Sn₄CaTe₅ (112) in I4/mmm by r²SCAN+rVV10 (remark: perhaps lowered by a distortion) -> surface energy 0.37 J/m²
SnInAgSe₄ (114) in I-4 by r²SCAN+rVV10 -> surface energy 0.63 J/m²
AlAu₄Cu₅ (101) in P-1 by r2SCAN -> surface energy 1.24 J/m²
σ-AlTa₂ (101) in P4₂/mnm by r2SCAN -> surface energy 2.58 J/m²
ZnPt₃Hf₂ (110) in P4mm by r2SCAN -> surface energy 1.51 J/m²
InCuBaF₇ (11-2) in C2/c by r2SCAN -> surface energy 0.55 J/m²
Ba2SrTeO6 in R-3, (11-20) surface by r2SCAN -> surface energy 1.13 J/m²
Pt₂LaSi₂ (112) in P4/nmm by r2SCAN -> surface energy 1.26 J/m²
Al₂Zn (01-11) in P-3m1 by r2SCAN -> surface energy 0.79 J/m²
Sr2Pd2Ge in Fdd2, (101) surface by r2SCAN -> surface energy 0.86 J/m²
Ta₃AlO₉ (210) in Pmc2₁ by r2SCAN -> surface energy 0.90 J/m²
Ru₃W (10-10) in P6₃/mmc by r2SCAN -> surface energy 2.73 J/m²
HfGeTe₃ (001) in Pnma by r²SCAN+D4 -> surface energy 0.12 J/m²
Y3InC in Pm-3m, (310) surface by r2SCAN -> surface energy 1.52 J/m²
lutetium(III) telluride (001) in Fddd by r2SCAN -> surface energy 0.40 J/m²
Si₂Se (113) in Cmcm by r2SCAN (remark: perhaps lowered by a distortion) -> surface energy 0.49 J/m²